Simulation summary

compound & space group & theory & electron DOS effective mass [m_0] & CB effective density of states at 300 K [cm^-3] & separation between the lowest conduction band and the next one of the same spin [eV] & m$_h$* [m_0] & hole DOS mass m$_{dh}$ [m_0] & 300 K effective density of valence-band states N$_V$ [cm^-3] \\
\hline
monoclinic PuNiCdO$_6$ & C2/c & r2SCAN+U & 8.7 & 6.4e+20 & 0.51 & 6.5 & 9.8 & 7.7e+20 \\